Computed values

According to HSE06, the (001) facet of WMo2O6 (P42/mnm, tetragonal) (16.2 Å film) has a work function of 3.72 eV.
According to vdW-DF-cx, the (11-20) facet of CoPdGe2Si2 (R3m, rhombohedral) (7.9 Å film) has a work function of 4.77 eV.
According to r²SCAN, a slab cut parallel to the (100) plane of CdCoOS (about 11 Å thick (on the ordered crystal's own axes), with Pb for the outermost Cd) (remark: doubtful: the cells may differ in a second way, such as a distortion that only some of them made, so their differences needn't come from the stated change) has a work function of 4.29 eV.
At the LDA level, the (010) facet of Au4Ag3 (Immm, orthorhombic) (10.2 Å film) shows a work function of 4.98 eV.
At the r²SCAN+rVV10 level, the (100) facet of Y5CS5 (C2/m, monoclinic) (17.2 Å film) shows a work function of 3.23 eV.
At the LDA level, the (0001) facet of η-TiNi3 (P63/mmc, hexagonal) (6.2 Å film) (remark: doubtful) shows a work function of 5.13 eV.
According to BEEF-vdW, the (100) facet of WPtCu (P4/nmm, tetragonal) (6.9 Å film) has a work function of 4.89 eV.
At the HSE06 level, the (101) facet of Zr4NbGa3 (I4/mcm, tetragonal) (9.4 Å film) shows a work function of 3.67 eV.